Within DFT-HSE06, Ba$_2$TiSnO$_6$ in P4/mmm (applied [001]–[110] shear of +3.6%) is found to have a calculated smallest direct gap of 4.474 eV, a total energy per atom referenced to zero strain of 6.355 meV per atom and a shearing stress (τ) of 4.251 GPa.

Within MS0, Pb4S2SeTe in I-42m is found to have a m$_e$* of 0.43 m_e.

Within DFT-r2SCAN, ordered Hf$_{0.5}$Ti$_{0.5}$PtCuIn in I$\bar{4}$ (fixed HfTiNi$_2$Cu$_2$In$_2$ cell) is found to have a nearest-neighbor distance averaged over all atoms of 2.642 Å and a mean Pt-site bond distance (CN = 11) of 2.799 Å.

Within DFT-HSE06, Al4 As4 Ga1 In1 P2 in Cm is found to have a strong-absorption edge at α = 10 × 10⁴ cm⁻¹ of 3.318 eV, a spectral reflectance at 589 nm of 26.88 %, a refractive index at 589 nm of 3.153, a k at 589 nm of 0.005, a refractive index at 193 nm of 1.968 and a k at 193 nm of 2.969.

BaSCl in C2/m was studied in DFT-r2SCAN, where its m$_e$* equals 0.90 m_e.

Within PET-OMAD-S (machine-learned potential), ScPt$_2$Cu in P4/mmm is found to have a min. optical phonon freq. at Γ (imag. as negative) of 114.0 1/cm.

MoCu$_5$ in Cmmm was studied in DFT-PBEsol, where its near-Fermi-level density of states (DOS, window half-width ≈ 0.2 eV) equals 0.523 states/eV per atom.

Rb$_3$ReH$_6$ in Fm$\bar{3}$m (fixed Cs$_3$ReH$_6$ cell) was studied in PBEsol+SOC, where its magnetization M equals 0.19 μB/atom.